* trigonal Ta₃V₈Al [P3m1]: r²SCAN 5d orbital population per Ta atom (occupied states) 4.1, normalized first moment of the occupied Ta 5d projected density of states about EF -1.69 eV, 3d orbital population per V atom (occupied states) 4.0, normalized first moment of the occupied V 3d projected density of states about EF -1.41 eV, 3p orbital population per Al atom (occupied states) 2.6, normalized first moment of the occupied Al 3p projected density of states about EF -2.80 eV